Computed values

[r2SCAN] Sr2ZrPt4Sn3 in P-4m2: width of hyperbolic range = 0.00 eV, mean interband ε2 from 800 to 2500 nm = 31
[r2SCAN] HfNb2Ga in Cmcm: width of hyperbolic range = 0.00 eV, mean interband ε2 from 800 to 2500 nm = 49
[r2SCAN] LaPd2SnBi in P4/nmm: width of hyperbolic range = 0.00 eV, mean interband ε2 from 800 to 2500 nm = 24
[r2SCAN] CaPd2P2 in P4/mmm: width of hyperbolic range = 0.00 eV, mean interband ε2 from 800 to 2500 nm = 26
[r2SCAN] SrNiPt2Ga4 in R-3m: width of hyperbolic range = 0.00 eV, mean interband ε2 from 800 to 2500 nm = 32
[r2SCAN] NiRhZn6 in Fmmm: width of hyperbolic range = 0.00 eV, mean interband ε2 from 800 to 2500 nm = 38
[r2SCAN] Sr3Ga2 in C2/c: width of hyperbolic range = 0.00 eV, mean interband ε2 from 800 to 2500 nm = 26
[r2SCAN+rVV10] PdGeTe4 in P2/m: width of hyperbolic range = 0.00 eV, mean interband ε2 from 800 to 2500 nm = 71
[r2SCAN+rVV10] AgTe5 in Cmcm: width of hyperbolic range = 0.00 eV, mean interband ε2 from 800 to 2500 nm = 62
[r2SCAN] Mg2Ni3Ge2 in Pmma: width of hyperbolic range = 0.00 eV, mean interband ε2 from 800 to 2500 nm = 34
[r2SCAN] Pd3Zn2Al2 in R-3m: width of hyperbolic range = 0.00 eV, mean interband ε2 from 800 to 2500 nm = 29
[r2SCAN] Y5As4S in Immm: width of hyperbolic range = 0.00 eV, mean interband ε2 from 800 to 2500 nm = 0.71
[r2SCAN+rVV10] Mg10AuBi4 in I4/m: width of hyperbolic range = 0.00 eV, mean interband ε2 from 800 to 2500 nm = 5.2
[r2SCAN] PdPt3Zn4 in I4/mmm: width of hyperbolic range = 0.00 eV, mean interband ε2 from 800 to 2500 nm = 15
[r2SCAN] Y8AuSe4S3 in R-3m: width of hyperbolic range = 0.00 eV, mean interband ε2 from 800 to 2500 nm = 26
[r2SCAN] TiTaVRh in P4mm: width of hyperbolic range = 0.00 eV, mean interband ε2 from 800 to 2500 nm = 61